When neutral interstitial lithium in Sn3Br2I4 (No. 164) (36 atoms per supercell) is calculated with optB86b-vdW (remark: doubtful), the total spin magnetic moment of the cell is 0.004 Bohr magnetons and the largest local spin magnetic moment μ_spin is 0.001 Bohr magnetons.
We ran BEEF-vdW on a neutral germanium vacancy (6-fold site) in SnGe3Si2N8 (No. 12) (28 atoms per supercell) (remark: doubtful: the moment doesn't fit the electron count, so bands are partly filled on this k-mesh) and found that its total spin magnetic moment of the cell is 3.159 Bohr magnetons and its largest local spin magnetic moment μ_spin is 0.381 Bohr magnetons.
We ran vdW-DF-cx on Ni2B2ClF9 (No. 1) (far configuration) (remark: not the ground state) and found that its total spin magnetic moment of the cell is 8 Bohr magnetons and its largest local spin magnetic moment μ_spin is 1.726 Bohr magnetons.
We ran r2SCAN on Mg substituting for Li in LiH2AsOF6 (Imma) (1 in 4) and found that its total spin magnetic moment of the cell is 1 Bohr magnetons and its largest local spin magnetic moment μ_spin is 0.255 Bohr magnetons.
We ran BEEF-vdW on zinc-site indium (site 3 of 4) in Zn8S7Se (No. 115) (6.25% In-doped) (remark: doubtful: the moment doesn't fit the electron count, so bands are partly filled on this k-mesh) and found that its total spin magnetic moment of the cell is 0.750 Bohr magnetons and its largest local spin magnetic moment μ_spin is 0.200 Bohr magnetons.
We ran PBEsol on chromium-site copper in InCrBF6 (No. 1) (sublattice concentration 1/4) and found that its total spin magnetic moment of the cell is 11 Bohr magnetons and its largest local spin magnetic moment μ_spin is 3.038 Bohr magnetons.
We ran r2SCAN on a neutral indium vacancy in RaIn2P2 (No. 194) (30 atoms per supercell) and found that its total spin magnetic moment of the cell is 1 Bohr magnetons and its largest local spin magnetic moment μ_spin is 0.129 Bohr magnetons.
We ran PBEsol on neutral interstitial lithium in Co3O4 (No. 227) (28 atoms per supercell) (remark: doubtful: the moment doesn't fit the electron count, so bands are partly filled on this k-mesh) and found that its total spin magnetic moment of the cell is 0.678 Bohr magnetons and its largest local spin magnetic moment μ_spin is 2.078 Bohr magnetons.
We ran rVV10 on a neutral calcium vacancy in portlandite (CaH2O2) (45 atoms per supercell) and found that its total spin magnetic moment of the cell is 2 Bohr magnetons.
We ran optB88-vdW+U on Se substituting for O (next to 2 Ge) in GdMnGe2O7 (Cmme) (1 in 28) and found that its total spin magnetic moment of the cell is 44 Bohr magnetons and its largest local spin magnetic moment μ_spin is 6.841 Bohr magnetons.
When oxygen-site chlorine in Ba2OsBiO6 (No. 148) (sublattice concentration 1/18) is calculated with r2SCAN (remark: not the ground state), the total spin magnetic moment of the cell is 8 Bohr magnetons and the largest local spin magnetic moment μ_spin is 1.587 Bohr magnetons.
When titanium-site molybdenum in ilmenite NiTiO3 (sublattice concentration 1/8) is calculated with PBEsol+SOC (remark: not the ground state; doubtful), the total spin magnetic moment of the cell is 13.98 Bohr magnetons, the largest local spin magnetic moment μ_spin is 1.492 Bohr magnetons and the largest single-atom μ_orb (magnitude) is 0.145 Bohr magnetons.
When a neutral chlorine vacancy (2-fold site) in Cd3AsCl2Br (No. 6) (28 atoms per supercell) is calculated with PBEsol, the total spin magnetic moment of the cell is 0.999 Bohr magnetons and the largest local spin magnetic moment μ_spin is 0.142 Bohr magnetons.
We ran mBJ on sodium-site lead in NaBS2 (No. 167) (16.7% Pb-doped) and found that its total spin magnetic moment of the cell is 1 Bohr magnetons and its largest local spin magnetic moment μ_spin is 0.178 Bohr magnetons.
When a neutral Ti vacancy (site 1 of 3) in Ti3CrAl2C2 (P3m1) (32-atom cell) is calculated with HSEsol (remark: doubtful), the total spin magnetic moment of the cell is 5.828 Bohr magnetons.
When a neutral carbon vacancy in Zr2VCN2 (No. 156) (24 atoms per supercell) is calculated with r2SCAN (remark: doubtful), the total spin magnetic moment of the cell is 0.041 Bohr magnetons and the largest local spin magnetic moment μ_spin is 1.548 Bohr magnetons.